Compound	Symmetry	Functional	Remark	Bulk ballistic conductance per area at 300 K (along [1-21]) [×10¹⁵ S/m²]
OsSi (osmium silicide)	Pm-3m	r2SCAN	not checked against measurements	0.463